Simulation summary

CsCl-type IrAl by PBEsol+SOC → density of states within about 0.4 eV of the Fermi energy 0.355 states/eV per atom
tetragonal Ca2 Ir3 Ru1 Si4 [P4̄m2], Fe incorporated on the Ru sublattice, sublattice concentration 1/4 by HSE06 → substitution energy 2.43 eV
triclinic Al1 P1 S1 Se3 [P1], I incorporated on the S sublattice, sublattice concentration 1/8 by PBEsol (remark: doubtful) → theoretical width of the largest electronic gap close to E_F 0.695 eV
tetragonal Lu1 Pd4 [I4/m] by r²SCAN → formation energy per atom -0.70 eV/atom
orthorhombic Be1 Cd2 Se1 Te2 (010) [Imm2], 4.3-Å-thick slab by HSE06 → theoretical VBM–CBM gap 2.43 eV
trigonal At3 Cs1 K2 (112̄0) [P3̄m1], 10.4-Å-thick slab by r²SCAN → electron affinity 1.83 eV
Al3PSb2 [Pm] by r²SCAN → a-axis lattice constant 7.276 Å, lattice constant b 4.198 Å, unit-cell parameter c 10.27 Å
Co3Ga2 [P4/mmm], (110) surface, 4.0 Å film by HSE03 (remark: doubtful: the cells may be in different spin or electronic states, so their differences needn't come from the stated change) → total magnetic moment per atom 1.05 μB per atom
tetragonal Al2 Co1 Ni2 Pt1 (110) [P4mm], 4.0-Å-thick slab by PBEsol+SOC → surface energy 1.94 J/m²
trigonal C4 Si1 Ta2 Zr1 (112̄0) [P3m1], 8.4-Å-thick slab by PBEsol → surface energy 1.84 J/m²
orthorhombic Au1 In1 Sn1 Zr1 [Pmmm], neutral Au vacancy, vs. pure elements, 32 atoms/cell by optB88-vdW (remark: doubtful: it includes the strain energy of another functional's geometry) → energy of formation 0.70 eV
monoclinic Sb8 Se2 Te1 [C2/m] by r²SCAN+rVV10 → Sb₈Te₃–Sb₈Se₃ mixing energy (R3̄m endmembers as reference) 8.047 meV/atom